Computed values

LuSb2O4I (space group P4/mmm) was studied in r²SCAN, where its me* equals 0.22 m0.
Within r²SCAN, Li6ReO6 (space group P-1, no. 2) is found to have a me* of 4.20 m0.
Within r²SCAN+U, YMO (space group P21/c, no. 14) is found to have a me* of 2.20 m0.
Within r²SCAN, K3TlNp2O9 (space group P-3m1, no. 164) is found to have a me* of 1.60 m0.
Within r²SCAN, Na2CuHgF8 (space group P-1, no. 2) is found to have a me* of 7.10 m0.
SrGa2SnO6 (space group R-3) was studied in r²SCAN, where its me* equals 0.37 m0.
Ca2MgSb2 (space group Cmc21, no. 36) was studied in r²SCAN+rVV10, where its me* equals 0.32 m0.
Within r²SCAN+rVV10, C12H16Cl2O3S (space group P-1) is found to have a me* of 3.00 m0.
KAs4O6Cl (space group P6/mmm, no. 191) was studied in r²SCAN+rVV10, where its me* equals 1.20 m0.
AgBi2S3F (space group P21/m, no. 11) was studied in r²SCAN, where its me* equals 0.46 m0.
Within r²SCAN, Zn3MnSe4 (space group P-43m, no. 215) is found to have a me* of 0.18 m0.
Rb3SbSe3 (space group P213, no. 198) was studied in r²SCAN+rVV10, where its me* equals 6.90 m0.
C16H20Mo6N6NiO22 (space group P-1) was studied in r²SCAN+rVV10, where its me* equals 2.40 m0.
Within r²SCAN, Cu2CdSiSe2S2 (space group C2, no. 5) is found to have a me* of 0.18 m0.
RbTl3I4 (space group Cmmm, no. 65) was studied in r²SCAN+rVV10, where its me* equals 0.35 m0.
Within r²SCAN+U, CaMn(SO4)2 (space group P-3m1, no. 164) is found to have a me* of 1.90 m0.
SbP5O15 (space group P21/m, no. 11) was studied in r²SCAN+rVV10, where its me* equals 0.89 m0.
Within r²SCAN+rVV10, Mg2SnI6 (space group C2/m) is found to have a me* of 0.79 m0.
C4H10Cl2N2NiO2 (space group P21/c) was studied in r²SCAN+rVV10, where its me* equals 48.00 m0.
Within r²SCAN+U, Mn3Nb(PO4)4 (space group P1, no. 1) is found to have a me* of 19.00 m0.
Within r²SCAN+rVV10, K2NaUSe4 (space group P2/m, no. 10) is found to have a me* of 8.90 m0.
CsMgPuTe3 (space group Cmcm, no. 63) was studied in r²SCAN+rVV10, where its me* equals 4.90 m0.
Within r²SCAN, RbPdF3 (space group Pm-3m) is found to have a me* of 1.70 m0.
Within r²SCAN+rVV10, Rb2MgIBr3 (space group Immm) is found to have a me* of 0.39 m0.
SrAgCuSe2 (space group C2/m, no. 12) was studied in r²SCAN, where its me* equals 0.18 m0.
HfSnS4 (space group P2/m, no. 10) was studied in r²SCAN+rVV10, where its me* equals 0.41 m0.
Within r²SCAN+rVV10, Sr11InP9 (space group Iba2, no. 45) is found to have a me* of 1.80 m0.
ScInW2O8 (space group P-3m1) was studied in r²SCAN+U, where its me* equals 1.40 m0.
Within r²SCAN+rVV10, AgGa5Se8 (space group P-42m, no. 111) is found to have a me* of 0.17 m0.
Within r²SCAN+rVV10, In2SnI2Cl2 (space group Immm, no. 71) is found to have a me* of 0.48 m0.
Within r²SCAN, DyErO2S (space group P3m1, no. 156) is found to have a me* of 0.67 m0.
Within r²SCAN, CsLiCdO2 (space group C2/m, no. 12) is found to have a me* of 0.37 m0.